Calculated properties

Task: estimate the RPBE result for an isolated Co adatom on Co(0001) with 0.25 ML of Ti substituted into the surface layer (remark: the added element's arrangement is assumed).
Answer: closest Co separation at the diffusion saddle point (lowest-barrier hop) 2.17 Å, adatom z coordinate at the saddle point of the easiest hop, with the clean surface's topmost atom at z = 0 1.56 Å, QTAIM (Bader) charge at the saddle point of the lowest-barrier hop -0.14 e and absolute Hirshfeld spin moment of the adatom at the saddle point of the easiest hop 1.85 μ_B